First-principles data

## YNi<sub>4</sub>Ga<sub>6</sub> [P-6m2, hexagonal], Ni<sub>Ga</sub><sup>×</sup> defect (12-fold site), 33 atoms per supercell
HSE results
density of states within about 0.4 eV of the Fermi level: 0.316 states/eV per atom

## Sc<sub>2</sub>GeO<sub>5</sub> [C2/c, monoclinic], V<sub>Sc</sub><sup>×</sup> defect (site 3 of 3), 48 atoms per supercell
HSE results
remark: doubtful: two programs disagree under PBEsol
theoretical widest gap near the Fermi level: 3.434 eV
net spin moment of the cell: 3 μB

## Au4Ag2LiCd2 [Cm]
GGA-PBEsol results
energy of formation: -0.22 eV per atom

## Sn<sub>2</sub>SSe [Pmc2<sub>1</sub>, orthorhombic], freestanding sheet, 1L nanosheet
LDA results
remark: doubtful: it includes the strain energy of another functional's geometry
energy of formation: -0.34 eV per atom

## Mn2Pt5Zn [Pbam]
GGA-PBEsol results
bulk modulus: 224 GPa

## Sc<sub>2</sub>SbSe [P-6m2, hexagonal], Bi<sub>Sb</sub> defect, 1 of 12 replaced
r²SCAN results
density of states within about 0.4 eV of the Fermi level: 0.478 states/eV per atom

## (101)-oriented ZrCo<sub>2</sub>Ni<sub>4</sub> surface [I4/mmm, tetragonal], thickness t = 11.0 Å
PBEsol+DMFT results
largest lasting moment of a d shell in the paramagnet: 1.071 μB
largest instantaneous moment of a d shell: 1.685 μB
mass enhancement of the quasiparticles: 2.166

## Mg<sub>3</sub>Zr<sub>2</sub> [R-3m, rhombohedral], Nb<sub>Zr</sub> defect, 1 of 14 replaced
SevenNet-l3i5 (machine-learned potential) results
substitution energy: 0.54 eV

## Ag4TeSeS6 [P1]
GGA-PBEsol results
energy of mixing from Ag2TeS3 and Ag2SeS3 in the Cc structure: 2.766 meV/atom

## Y<sub>9</sub>Cu<sub>2</sub>Pd<sub>22</sub>Au<sub>3</sub> [P1, triclinic], pair in the middle configuration
MACE-MPA-0 (machine-learned potential) results
interaction energy of the pair (negative for attraction): 0.006 eV

## TaNbInC [P-6m2], (11-20) surface, 7.9 Å film
HISS results
work function: 3.76 eV

## Pd<sub>2</sub>AuCu<sub>2</sub> [Cmcm, orthorhombic]
vdW-DF3-opt2 results
theoretical band gap: 0.00 eV

## (10-10)-oriented Li<sub>3</sub>LaAs<sub>2</sub> surface [P-3m1, trigonal], thickness t = 14.9 Å
HSE results
theoretical smallest direct gap: 0.970 eV

## ZnMnSiO<sub>5</sub> [P-1, triclinic], Mn<sub>Zn</sub><sup>×</sup> defect, 32-atom host supercell, chemical potentials taken from the elemental phases
GGA-PBEsol results
remark: not the ground state
defect formation energy: 0.20 eV

## Y<sub>2</sub>MnZrS<sub>6</sub> [R3, rhombohedral]
DD-r²SCANH results
theoretical widest gap near the Fermi level: 2.528 eV
theoretical gap between filled and empty levels: 2.528 eV
largest spin moment on one atom: 4.482 μB

## Sn<sub>3</sub>CuO<sub>4</sub> [Amm2, orthorhombic], freestanding sheet, 1L nanosheet
HSE results
theoretical band gap: 0.00 eV

## LaYAgAl [F-43m, cubic], Ag<sub>Al</sub><sup>×</sup> defect, 32 atoms per supercell
r²SCAN results
remark: doubtful: the cell's symmetry or starting geometry may have kept it from a lower structure
mean outward shift of the defect site's first shell of neighbours: -0.012 Å
largest shift of a host atom: 0.035 Å

## HfZrAl [P63/mmc]
revTPSS results
energy of formation: -0.32 eV per atom

## TaCl<sub>3</sub>Br [Immm, orthorhombic], Se<sub>Br</sub> defect, 1 of 8 replaced
MS1 results
net spin moment of the cell: 0.999 μB
largest spin moment on one atom: 0.361 μB

## (10-10)-oriented Nb<sub>6</sub>FeAs<sub>2</sub> surface [P-62m, hexagonal], thickness t = 12.2 Å
GGA-PBEsol results
work function: 4.18 eV

## Zr<sub>4</sub>PdAg [P4/mmm, tetragonal], V<sub>Pd</sub><sup>×</sup> defect, 24-atom host supercell, chemical potentials taken from the elemental phases
MS-B86bl results
remark: doubtful: it includes the strain energy of another functional's geometry
defect formation energy: 2.32 eV

## K<sub>4</sub>InBr<sub>5</sub> [I4/m, tetragonal]
GGA-PBEsol results
hole mass (harmonic mean over directions): 0.722 m_e

## delafossite CuGaO2 [R-3m], Pd substituting for Cu, 25% Pd
PBEsol+SOC results
remark: doubtful
net spin moment of the cell: 0.402 μB
largest spin moment on one atom: 0.158 μB
largest orbital moment on one atom, in size: 0.012 μB

## (110)-oriented InSn surface [I4<sub>1</sub>/amd, tetragonal], thickness t = 8.6 Å
r²SCAN results
surface energy: 0.38 J/m²

## (001)-oriented LiTiSi<sub>2</sub>O<sub>6</sub> pyroxene surface, thickness t = 9.9 Å
GGA-PBEsol results
electron affinity: 4.76 eV

## W<sub>6</sub>Nb<sub>3</sub>Mo<sub>3</sub>Pt<sub>4</sub> [Fmm2, orthorhombic]
r²SCAN results
remark: doubtful: it includes the strain energy of another functional's geometry
energy of formation: -0.06 eV per atom

## BaCuAs [P2<sub>1</sub>3, cubic], V<sub>Cu</sub><sup>×</sup> defect, 24-atom host supercell, chemical potentials taken from the elemental phases
GGA-PBEsol results
defect formation energy: 0.67 eV

## Pt<sub>5</sub>Ni<sub>3</sub>Cu<sub>8</sub> [C2/m, monoclinic], Pd<sub>Pt</sub> defect (site 1 of 3), 1 of 15 replaced
r²SCAN results
lattice constant a: 8.581 Å
lattice constant b: 2.676 Å
lattice constant c: 17.95 Å
mean distance from the doped site to its 12 nearest neighbours: 2.640 Å
change in volume per atom: -0.099 %

## Hf<sub>2</sub>NbTe<sub>6</sub>, V<sub>Te</sub><sup>×</sup> defect (next to 3 Hf) in a sheet, 27 atoms per supercell
LDA results
remark: doubtful
work function: 5.03 eV

## Ti<sub>2</sub>SnN, slab cut parallel to the (11-20) plane, approximately 8 Å thick, indexed in the ordered unit cell, with Ge on the outermost Sn sites
r²SCAN results
density of states within about 0.2 eV of the Fermi level: 0.557 states/eV per atom
spin polarisation near the Fermi level: -1.53 %
largest spin moment on one atom: 0.267 μB

## (110)-oriented Mg<sub>2</sub>Hf<sub>2</sub>Ti surface [I4/mmm, tetragonal], thickness t = 6.4 Å
LDA results
density of states within about 0.2 eV of the Fermi level: 1.293 states/eV per atom

## BaSiSe<sub>3</sub> [C2/m, monoclinic], As<sub>Se</sub> defect (3-fold site), As doping level: 4.17%
PBEsol+SOC results
net spin moment of the cell: 1.001 μB
largest spin moment on one atom: 0.292 μB
largest orbital moment on one atom, in size: 0.010 μB